Simulation summary

Within r²SCAN, one added water molecule (whole or as two hydroxyls) in amorphous In-Ga-Zn oxide (In:Ga:Zn = 1:1:4) (at a site beside a void where it rests at charge 0 as two hydroxyls, with O bonded to Zn at 2.06 Å, Zn at 2.14 Å, In at 2.20 Å, and O bonded to Zn at 2.06 Å, In at 2.20 Å) (remark: a learned potential made the glass; not checked against measurements, and a related check on crystals missed; one site in one model; includes a lasting rearrangement of the glass) is found to have an energy difference ΔE (two hydroxyls minus intact molecule) of -1.19 eV.